DFT results

We ran r2SCAN meta-GGA on CaC2O2N2 (space group R3c) and found that its CBM effective mass is 3.30 m_e.

When Co3In4 (space group R-3m) is calculated with r2SCAN meta-GGA, the modulus of hydrostatic compression is 81.4 GPa.